DFT results

DFT-PBE run on C40 NbSi2 in P6222, (0001) surface, 10.9 Å film finished: work function = 4.04 eV; vs measured: NbSi2 (P6222): work function 4.2 eV
DFT-PBE run on W2Nb in I4/mmm, (001) surface, 19.4-Å-thick slab finished: work function = 4.11 eV
DFT-PBEsol run on CsCl-type RuSc, (110) surface, 6.8-Å-thick slab finished: work function = 3.85 eV
DFT (LDA) run on ZrMoN2 in P-6m2, (11-20) surface, 8.8 Å film finished: work function = 4.06 eV
DFT-PBEsol run on hcp Cu, (10-10) surface, 13.1-Å-thick slab finished: work function = 4.77 eV; vs measured: Cu (Fm-3m): work function 4.48 eV (clean surface)
DFT (LDA) run on α-MoGe2, (100) surface, 12.6-Å-thick slab finished: work function = 5.02 eV
DFT (LDA) run on NbTa2Ge3Si3 in C2, (001) surface, 6.7-Å-thick slab finished: work function = 4.55 eV
PBE+D3(BJ) run on VSnS4 in C2/m, sheet, 2 layers finished: work function = 5.97 eV
optB86b-vdW run on Co2HfSi2 in I4/mmm, (100) surface, 9.3 Å film finished: work function = 4.73 eV
DFT-PBE run on MoNiSi, (110) film, about 10 Å thick (on the ordered crystal's own axes), with Cr for the outermost Mo finished: work function = 4.53 eV
rev-vdW-DF2 run on loellingite FeAs2, (100) surface, 7.9-Å-thick slab (remark: doubtful) finished: work function = 4.87 eV
DFT (r2SCAN) run on MoW in Cmmm, (010) surface, 6.7-Å-thick slab finished: work function = 4.86 eV
DFT (r2SCAN) run on Ni2CoFe2 in I4/mmm, (110) surface, 7.0-Å-thick slab finished: work function = 4.59 eV
DFT-PBEsol run on Zr2Cu, (001)-oriented slab, with a thickness of about 11 Å finished: work function = 4.05 eV
rSCAN run on FeLiP in P4/nmm, (100) surface, 3.6-Å-thick slab (remark: doubtful) finished: work function = 4.03 eV
DFT-PBE run on Ni in Fm-3m, (111) surface, 10.2 Å film finished: work function = 5.03 eV; vs measured: work function 5.35 eV (fcc, single crystal, (111) face, photoemission)